Simulation summary

Crystal  System  Method  Remark  Result
OH-terminated α-cristobalite SiO2(101) with 4.9 OH nm⁻² as single silanols  reaction O-GaMe2* + glycol → O-GaMe(OCH2CH2OH)* + CH4 (co-reactant's ligand exchange; following O-H* + GaMe3 → O-GaMe2* + CH4; the grafted Ga is bonded to one O and one OH of the surface), 1.63 nm² supercell  r²SCAN+rVV10  this method missed its lab check on barriers  activation energy from the adsorbed state 1.26 eV; barrier height measured from the separated reactants -0.02 eV; reverse barrier from the adsorbed products 1.06 eV
slab of Ge(110) whose top-layer atoms are each capped with one H  etch step (*Ge)(*GeH)2Ge(NH2) + HCl(g) → (*Ge)(*GeH)GeCl(NH2) + *GeH2 (HCl breaking the Ge-Ge chain bond), 1.36 nm² surface cell  HSE06-D3(BJ)//r²SCAN+rVV10  r2SCAN+rVV10 missed its lab check on barriers; a higher saddle may lie on the way; a proton is already shared or passed in the adsorbed state  activation energy from the adsorbed state 2.11 eV
(10-10) face of beta-Si3N4 carrying 4.5 NH2 and 4.5 NH groups per square nanometer  etch step (*N)3SiF + HF(g) → (*N)2SiF2 + *NH (HF breaking the Si-N back bond), 1.32 nm² surface cell  HSE06-D3(BJ)//r²SCAN+rVV10 with a ωB97M-V cluster correction  r2SCAN+rVV10 missed its lab check on barriers; a higher saddle may lie on the way  activation energy from the adsorbed state 2.00 eV; energy of the transition state with respect to the infinitely separated reactants 1.09 eV; E_a,rev 1.45 eV
Si(100)-(2×1):F with one F per dimer atom  etch step (*Si)2(*SiF)SiF + F(g) → (*Si)2SiF2 + *SiF• (F• breaking the Si-Si dimer bond; biaxially strained by -2%), 1.14 nm² surface cell  r²SCAN+rVV10  this method missed its lab check on barriers; for an etchant aimed at that atom, though a free one may go elsewhere; no saddle was found; semilocal DFT tends to lower or remove radicals' barriers  activation energy barrier with the start of the path taken as zero 0.00 eV